According to LAK, SrAu2Si2 in I4/mmm (r2SCAN structure) has a mean Fermi velocity vF of 9.41 ×10⁵ m/s.
According to HSE06, Zr5Pt3 in No. 193 (crystal structure from r2SCAN) has a mean Fermi velocity vF of 3.60 ×10⁵ m/s.
According to HSE06, LaMgAg in No. 189 (crystal structure from r2SCAN) has a mean Fermi velocity vF of 3.78 ×10⁵ m/s.
At the LAK level, CaIr2Ge2 in No. 139 (crystal structure from r2SCAN) shows a mean Fermi velocity vF of 7.46 ×10⁵ m/s.
According to r²SCAN, copper disulfide in No. 58 (after r2SCAN structural relaxation, unit cell with c < a < b) has a mean Fermi velocity vF of 6.17 ×10⁵ m/s.
According to r²SCAN, PdBi in No. 14 (structure optimized with r2SCAN, axes chosen so that b > c > a) has a mean Fermi velocity vF of 7.09 ×10⁵ m/s.
At the GGA-PBEsol level, TiCuGe in No. 62 (relaxed using the r2SCAN functional, b the shortest axis and c the longest) shows a mean Fermi velocity vF of 2.31 ×10⁵ m/s.
According to GGA-PBEsol, MgAg2In in No. 225 (crystal structure from r2SCAN) (remark: the lattice has imaginary phonons at 295 K in one or more functionals) has a mean Fermi velocity vF of 14.0 ×10⁵ m/s.